ordered Ge1.5Sn1.5N4 [R-3m], -2% biaxial strain in the (11-20) plane | SevenNet-l3i5 (machine-learned potential) | strain energy 11.19 meV atom⁻¹ | avg. in-plane stress (+ = tension) -7.614 GPa
AlFe2V [Fm-3m], -4.5% uniaxial strain along [001], other dimensions held | PET-OMat-S (machine-learned potential) | strain energy 32.57 meV atom⁻¹ | tension-positive uniaxial stress -21.15 GPa
cubic CaF2, +2.25% shear strain between [001] and [110] | DFT (PBEsol) | strain energy 0.697 meV atom⁻¹ | tangential stress 0.748 GPa
Sn2Si6C7Ge [P3m1], -3% biaxial strain in the (0001) plane, other dimensions held | PET-MAD-S 1.6 (machine-learned potential) | strain energy 30.81 meV atom⁻¹ | avg. in-plane stress (+ = tension) -13.49 GPa
WO2Cl [P4/mmm], +1.6% biaxial strain in the (001) plane | PET-OMat-S (machine-learned potential) | strain energy 13.43 meV atom⁻¹ | avg. in-plane stress (+ = tension) 6.905 GPa
NbTaCN [Pmm2], +1% uniaxial strain along [010] | PET-OMat-S (machine-learned potential) | strain energy 2.355 meV atom⁻¹ | tension-positive uniaxial stress 6.598 GPa
ordered AlP0.5Sb0.5 [P3m1], -1% uniaxial strain along [11-20] | PET-OMAD-S+D3(BJ) (machine-learned potential) | strain energy 0.603 meV atom⁻¹ | tension-positive uniaxial stress -0.813 GPa
ordered Sn1.5Ge0.5C [I-4m2], +2% uniaxial strain along [110], other dimensions held | DFT (PBEsol) | strain energy 3.110 meV atom⁻¹ | tension-positive uniaxial stress 2.876 GPa